Calculated properties

When LiCrO$_2$ (C2/m, No. 12) (+1.5% biaxial strain in the (001) plane) is calculated with SCAN, the magnetic moment is 0.0 μB per atom.